[HSE] Mg4SSe2Te in C222, orthorhombic, uniaxially strained by -0.8% along [001]: calculated minimum direct band gap = 3.255 eV
[HSE] CdHg3STe3 in Amm2, orthorhombic: atomic volume = 33.0 A^3/atom